Calculated properties

cubic dipotassium sulfide [Fm-3m, No. 225] / DFT (LDA) / incompressibility 24 GPa
trigonal Zn3HgSTe3 [P3m1, No. 156] / MACE-MPA-0 (machine-learned potential) / incompressibility 44 GPa
rhombohedral NbRb3Se3Te [R3m, No. 160] / DFT (PBEsol) / incompressibility 15 GPa
tetragonal AlPb2Ir3 [P4/mmm, No. 123] / DFT (PBEsol) / incompressibility 170 GPa
tetragonal Ga5P4As [I-4m2, No. 119] / GFN1-xTB (tight binding) / incompressibility 67 GPa
orthorhombic Ca2GeSe4 [Ama2, No. 40] / DFT (PBEsol) / incompressibility 35 GPa
monoclinic Pd10NbTa [C2/m, No. 12] / DFT (PBEsol) / incompressibility 215 GPa
cubic Ag7P [Fm-3m, No. 225] / GFN1-xTB (tight binding) / incompressibility 123 GPa
tetragonal AlGa2BN4 [P-42m, No. 111] / PET-OMAD-S (machine-learned potential) / incompressibility 221 GPa
cubic AgLaMg2 [F-43m, No. 216] / SevenNet-l3i5 (machine-learned potential) / incompressibility 44 GPa
monoclinic Al2Zn3MgBa4 [Cm, No. 8] / DFT (PBEsol) / incompressibility 29 GPa
orthorhombic Al2Ca2Se5 [Ima2, No. 46] / DFT (PBEsol) / incompressibility 52 GPa
triclinic AgSeO3 [P-1, No. 2] / r²SCAN+D3(BJ) (remark: doubtful: it relaxed to a cell whose proportions differ from the given one's by over 8%) / incompressibility 28 GPa
monoclinic Nb2TaTe6H3 [Cm, No. 8] / HSE06+D3(BJ) / incompressibility 63 GPa
tetragonal Ni5Ag2 [I4/mmm, No. 139] / EAM (force field) / incompressibility 113 GPa
trigonal Sn2TaS2Se4 [P3m1, No. 156] / r²SCAN+rVV10 / incompressibility 37 GPa